DFT results

r²SCAN+rVV10 gives Ge1 I1 Rb2 S4 Sb1 (P21) an average volume per atom of 31.6 Å^3/atom. r²SCAN gives Ni2Be (Pnma) a formation enthalpy of -0.25 eV/atom. DD-r²SCANH with spin-orbit coupling predicts that Na1 O6 V1 W1 (Cc) has a minimum direct energy gap less the fundamental gap with the dielectric-dependent hybrid DD-r²SCANH of 0.23 eV. r²SCAN gives Ca2La3GeAs2N (Cmcm) a magnetic moment of 0.00 μ_B/atom.